DFT results

| Formula | Case | Functional | Remark | Result |
|---|---|---|---|---|
| F-transfer step from adsorbed SiHF to the Ru(0001) surface, SiHF* → SiH* + F* | - | rev-vdW-DF2 | not checked against measurements; a bond is so stretched that an adsorbate may be little more than its pieces | reaction energy (each species adsorbed separately) 1.15 eV |
| clean Mo(110) | reaction SiMe(NMe2)3 → SiMe(NMe2)2* + NMe2* (SiMe(NMe2)3 = tris(dimethylamino)(methyl)silane), supercell area of 1.12 nm² | RPBE//r2SCAN+rVV10 | not checked against measurements | reaction energy (from the separated reactants to the adsorbed products, with the surface annealed) -0.51 eV |
| α-cristobalite SiO2(101) with 4.9 single silanols per nm² | reaction O-Ru(EtCp)* + O3 → O-Ru(EtCpO3)* (oxidant's insertion; following O-H* + Ru(EtCp)(dmpd) → O-Ru(EtCp)* + Hdmpd; the grafted Ru is bonded to one O and one OH of the surface; dmpd = 2,4-dimethylpentadienyl), 1.63 nm² cell | rev-vdW-DF2//r2SCAN+rVV10 | not checked against measurements | reaction energy (from the separated reactants to the product) -0.83 eV |
| hydroxylated monoclinic HfO2(-111) with 2.3 terminal and 2.3 bridging OH/nm² | reaction O-HfBr3* + H2O → O-HfBr2(OH)* + HBr (co-reactant's ligand exchange; following O-H* + HfBr4 → O-HfBr3* + HBr; the grafted Hf is bonded to two O and one OH of the surface), surface supercell of 1.31 nm² | r2SCAN+rVV10 | not checked against measurements; other bonds change too | reaction energy (from the separated reactants to the separated products) 0.21 eV; reaction energy (from the separated reactants to the adsorbed products, before desorption) -0.42 eV; desorption energy of the gaseous product 0.63 eV |